Simulation summary

When RuZrSc [#12] is calculated with r²SCAN, the imaginary part of the interband dielectric function at 0.5 eV is 62, the imaginary part of the interband dielectric function at 0.75 eV is 51, the imaginary part of the interband dielectric function at 1 eV is 41, the imaginary part of the interband dielectric function at 1.25 eV is 36, the imaginary part of the interband dielectric function at 1.5 eV is 26 and the imaginary part of the interband dielectric function at 2 eV is 20.

We ran r²SCAN on Sc3Hf5As8 [R-3m] and found that its imaginary part of the interband dielectric function at 3 eV is 10 and its imaginary part of the interband dielectric function at 5 eV is 11.

When Mg3In7 [C2/m] is calculated with r²SCAN, the imaginary part of the interband dielectric function at 0.5 eV is 169, the imaginary part of the interband dielectric function at 0.75 eV is 124, the imaginary part of the interband dielectric function at 1 eV is 80, the imaginary part of the interband dielectric function at 1.25 eV is 49, the imaginary part of the interband dielectric function at 1.5 eV is 35 and the imaginary part of the interband dielectric function at 2 eV is 15.

We ran r²SCAN on HfZrAs [Pnma] and found that its imaginary part of the interband dielectric function at 0.5 eV is 45, its imaginary part of the interband dielectric function at 0.75 eV is 30, its imaginary part of the interband dielectric function at 1 eV is 27, its imaginary part of the interband dielectric function at 1.25 eV is 27, its imaginary part of the interband dielectric function at 1.5 eV is 25 and its imaginary part of the interband dielectric function at 2 eV is 18.

When NiCa3P4 [#71] is calculated with r²SCAN, the imaginary part of the interband dielectric function at 0.5 eV is 9.6, the imaginary part of the interband dielectric function at 0.75 eV is 5.0, the imaginary part of the interband dielectric function at 1 eV is 3.3, the imaginary part of the interband dielectric function at 1.25 eV is 2.5, the imaginary part of the interband dielectric function at 1.5 eV is 7.1 and the imaginary part of the interband dielectric function at 2 eV is 5.9.

When CdMgLaGe2 [#119] is calculated with r²SCAN, the imaginary part of the interband dielectric function at 3 eV is 15 and the imaginary part of the interband dielectric function at 5 eV is 9.3.

When Pt4Cu3Ga [P4/mmm] is calculated with r²SCAN, the imaginary part of the interband dielectric function at 3 eV is 11 and the imaginary part of the interband dielectric function at 5 eV is 5.8.

When Ir4Ni [#87] is calculated with r²SCAN, the imaginary part of the interband dielectric function at 3 eV is 19 and the imaginary part of the interband dielectric function at 5 eV is 6.4.

We ran r²SCAN on PtNiMo2 [#59] and found that its imaginary part of the interband dielectric function at 0.5 eV is 71, its imaginary part of the interband dielectric function at 0.75 eV is 55, its imaginary part of the interband dielectric function at 1 eV is 55, its imaginary part of the interband dielectric function at 1.25 eV is 42, its imaginary part of the interband dielectric function at 1.5 eV is 36 and its imaginary part of the interband dielectric function at 2 eV is 33.

We ran r²SCAN on RuSrGe3 [#107] and found that its imaginary part of the interband dielectric function at 0.5 eV is 61, its imaginary part of the interband dielectric function at 0.75 eV is 43, its imaginary part of the interband dielectric function at 1 eV is 28, its imaginary part of the interband dielectric function at 1.25 eV is 35, its imaginary part of the interband dielectric function at 1.5 eV is 37 and its imaginary part of the interband dielectric function at 2 eV is 16.

We ran r²SCAN on CuPt2Mg3Y3 [#189] and found that its imaginary part of the interband dielectric function at 3 eV is 8.7 and its imaginary part of the interband dielectric function at 5 eV is 5.4.

When Ag [#166] is calculated with r²SCAN, the imaginary part of the interband dielectric function at 0.5 eV is 0.76, the imaginary part of the interband dielectric function at 0.75 eV is 0.72, the imaginary part of the interband dielectric function at 1 eV is 1.1, the imaginary part of the interband dielectric function at 1.25 eV is 1.9, the imaginary part of the interband dielectric function at 1.5 eV is 2.9 and the imaginary part of the interband dielectric function at 2 eV is 1.3.

When Hf2AgS4 [#227] is calculated with r²SCAN, the imaginary part of the interband dielectric function at 3 eV is 7.4 and the imaginary part of the interband dielectric function at 5 eV is 4.7.

We ran r²SCAN on In6RhGe2 [#189] and found that its imaginary part of the interband dielectric function at 0.5 eV is 98, its imaginary part of the interband dielectric function at 0.75 eV is 75, its imaginary part of the interband dielectric function at 1 eV is 68, its imaginary part of the interband dielectric function at 1.25 eV is 59, its imaginary part of the interband dielectric function at 1.5 eV is 47 and its imaginary part of the interband dielectric function at 2 eV is 32.

We ran r²SCAN on Sc6InP2Se3 [C2/m] and found that its imaginary part of the interband dielectric function at 3 eV is 7.5 and its imaginary part of the interband dielectric function at 5 eV is 8.7.

We ran r²SCAN on Sc2TiPt9 [P4/mmm] and found that its imaginary part of the interband dielectric function at 0.5 eV is 19, its imaginary part of the interband dielectric function at 0.75 eV is 22, its imaginary part of the interband dielectric function at 1 eV is 24, its imaginary part of the interband dielectric function at 1.25 eV is 30, its imaginary part of the interband dielectric function at 1.5 eV is 34 and its imaginary part of the interband dielectric function at 2 eV is 34.

When IrZr3N [#63] is calculated with r²SCAN, the imaginary part of the interband dielectric function at 3 eV is 10 and the imaginary part of the interband dielectric function at 5 eV is 10.

When Al4Ga2La [#65] is calculated with r²SCAN, the imaginary part of the interband dielectric function at 0.5 eV is 97, the imaginary part of the interband dielectric function at 0.75 eV is 78, the imaginary part of the interband dielectric function at 1 eV is 63, the imaginary part of the interband dielectric function at 1.25 eV is 51, the imaginary part of the interband dielectric function at 1.5 eV is 40 and the imaginary part of the interband dielectric function at 2 eV is 37.

When ZnCu2Sc6 [#71] is calculated with r²SCAN, the imaginary part of the interband dielectric function at 3 eV is 8.9 and the imaginary part of the interband dielectric function at 5 eV is 5.7.

We ran r²SCAN on Zn2CuRh5B2 [#127] and found that its imaginary part of the interband dielectric function at 3 eV is 12 and its imaginary part of the interband dielectric function at 5 eV is 7.8.

When Sn2AgPdBa [#119] is calculated with r²SCAN, the imaginary part of the interband dielectric function at 0.5 eV is 39, the imaginary part of the interband dielectric function at 0.75 eV is 16, the imaginary part of the interband dielectric function at 1 eV is 13, the imaginary part of the interband dielectric function at 1.25 eV is 13, the imaginary part of the interband dielectric function at 1.5 eV is 14 and the imaginary part of the interband dielectric function at 2 eV is 9.9.

When Au4Hf3Si2 [#189] is calculated with r²SCAN, the imaginary part of the interband dielectric function at 3 eV is 20 and the imaginary part of the interband dielectric function at 5 eV is 10.

We ran r²SCAN on Al5Ag [#164] and found that its imaginary part of the interband dielectric function at 3 eV is 8.5 and its imaginary part of the interband dielectric function at 5 eV is 1.8.

We ran r²SCAN on Sn3Mg4Ba2Ge [#115] and found that its imaginary part of the interband dielectric function at 0.5 eV is 20, its imaginary part of the interband dielectric function at 0.75 eV is 9.8, its imaginary part of the interband dielectric function at 1 eV is 6.4, its imaginary part of the interband dielectric function at 1.25 eV is 5.7, its imaginary part of the interband dielectric function at 1.5 eV is 8.9 and its imaginary part of the interband dielectric function at 2 eV is 12.

We ran r²SCAN on Ni2KP2 [#12] and found that its imaginary part of the interband dielectric function at 3 eV is 5.7 and its imaginary part of the interband dielectric function at 5 eV is 4.8.

We ran r²SCAN on IrRh6Mg [#225] and found that its imaginary part of the interband dielectric function at 3 eV is 12 and its imaginary part of the interband dielectric function at 5 eV is 4.5.

When NbMgSc2 [#65] is calculated with r²SCAN, the imaginary part of the interband dielectric function at 3 eV is 11 and the imaginary part of the interband dielectric function at 5 eV is 6.8.

When Ni5Mg7Ca [#44] is calculated with r²SCAN, the imaginary part of the interband dielectric function at 3 eV is 13 and the imaginary part of the interband dielectric function at 5 eV is 3.5.

When VEu2O4 [#12] is calculated with r2SCAN+U, the imaginary part of the interband dielectric function at 3 eV is 0.68 and the imaginary part of the interband dielectric function at 5 eV is 2.1.

When AlPdLa2 [#160] is calculated with r²SCAN, the imaginary part of the interband dielectric function at 0.5 eV is 79, the imaginary part of the interband dielectric function at 0.75 eV is 48, the imaginary part of the interband dielectric function at 1 eV is 38, the imaginary part of the interband dielectric function at 1.25 eV is 29, the imaginary part of the interband dielectric function at 1.5 eV is 24 and the imaginary part of the interband dielectric function at 2 eV is 22.

We ran r2SCAN+rVV10 on RhPt2Te6 [#12] and found that its imaginary part of the interband dielectric function at 3 eV is 13 and its imaginary part of the interband dielectric function at 5 eV is 8.6.

When PtRuSc2 [#123] is calculated with r²SCAN, the imaginary part of the interband dielectric function at 3 eV is 13 and the imaginary part of the interband dielectric function at 5 eV is 12.